ordered Hf₀.₇₅Zr₀.₂₅O₂ [R-3m] (under 10 GPa) was studied in PBEsol, where its volume per atom equals 10.3 Å3/atom.
LaF3 [P63/mmc] (+2% uniaxial strain along [0001]) was studied in LDA, where its median optical transition energy equals 11.27 eV.